Simulation summary

r2SCAN gives hexagonal V$_{3}$Ti$_{3}$BP$_{2}$ [P$\bar{6}$2m, hexagonal] a bulk modulus K of 188 GPa. r2SCAN+U gives Rb2CrVF6 [I4/mmm] a bulk modulus K of 65 GPa. r2SCAN gives cubic PaO$_{2}$H [Fm$\bar{3}$m, cubic] a bulk modulus K of 256 GPa. r2SCAN predicts that cubic cesium lead trifluoride has a bulk modulus K of 46 GPa.